First-principles data

r2SCAN+rVV10 gives hexagonal BaMo3Te3 (space group P6_3/m) a Mo quadrupolar coupling constant CQ (absolute value) of 3.66 MHz, a highest Mo NQR frequency of 0.973 MHz, a Te-site Vzz of -15.5 ×10²¹ V/m² and an asymmetry parameter η of the Te EFG tensor of 0.81.
r2SCAN+U gives CuNiCoO4 (space group C2/m) a Ni quadrupolar coupling constant CQ (absolute value) of 5.79 MHz and a highest Ni NQR frequency of 3.11 MHz.
r2SCAN+rVV10 gives KInPaCl6 (space group P-31c) an In quadrupolar coupling constant CQ (absolute value) of 38.4 MHz, a highest In NQR frequency of 6.39 MHz, a Cl-site Vzz of 3.73 ×10²¹ V/m², an asymmetry parameter η of the Cl EFG tensor of 0.61, a Cl quadrupolar coupling constant CQ (absolute value) of 7.37 MHz and a highest Cl NQR frequency of 3.90 MHz.
r²SCAN gives monoclinic In(SO4)(OH) (space group C2/c) a H quadrupolar coupling constant CQ (absolute value) of 0.283 MHz, a highest H NQR frequency of 0.220 MHz, a S-site Vzz of -0.65 ×10²¹ V/m², an asymmetry parameter η of the S EFG tensor of 0.96, a S quadrupolar coupling constant CQ (absolute value) of 1.09 MHz and a highest S NQR frequency of 0.621 MHz.
r²SCAN predicts that tetragonal V2Pt9Zn (space group P4/mmm) has a Zn quadrupolar coupling constant CQ (absolute value) of 2.74 MHz and a highest Zn NQR frequency of 0.822 MHz.
r2SCAN+rVV10 gives trigonal TlYGeBr6 (space group P312) a Ge quadrupolar coupling constant CQ (absolute value) of 1.38 MHz, a highest Ge NQR frequency of 0.230 MHz, a Br-site Vzz of -13.3 ×10²¹ V/m², an asymmetry parameter η of the Br EFG tensor of 0.72, a Br quadrupolar coupling constant CQ (absolute value) of 99.3 MHz and a highest Br NQR frequency of 53.8 MHz.
r²SCAN gives orthorhombic Na2ZnF5 (space group Immm) a Zn quadrupolar coupling constant CQ (absolute value) of 3.97 MHz and a highest Zn NQR frequency of 1.16 MHz.
r2SCAN+rVV10 gives monoclinic La6As2Te3S (space group C2/m) a S quadrupolar coupling constant CQ (absolute value) of 0.983 MHz and a highest S NQR frequency of 0.495 MHz.
r²SCAN predicts that tetragonal TaCrP (space group P4/nmm) has a Cr quadrupolar coupling constant CQ (absolute value) of 18.2 MHz, a highest Cr NQR frequency of 9.11 MHz, a P-site Vzz of 0.32 ×10²¹ V/m² and an asymmetry parameter η of the P EFG tensor of 0.00.
r²SCAN predicts that hexagonal SrNiAs (space group P-6m2) has a Ni quadrupolar coupling constant CQ (absolute value) of 2.97 MHz, a highest Ni NQR frequency of 1.49 MHz, an As-site Vzz of -1.84 ×10²¹ V/m², an asymmetry parameter η of the As EFG tensor of 0.00, an As quadrupolar coupling constant CQ (absolute value) of 13.8 MHz and a highest As NQR frequency of 6.90 MHz.
r²SCAN predicts that ZrPd5Al (space group P4/mmm) has an Al quadrupolar coupling constant CQ (absolute value) of 0.967 MHz and a highest Al NQR frequency of 0.290 MHz.
r2SCAN+U predicts that triclinic KFeHBP2O9 (space group P-1) has a B quadrupolar coupling constant CQ (absolute value) of 0.306 MHz and a highest B NQR frequency of 0.159 MHz.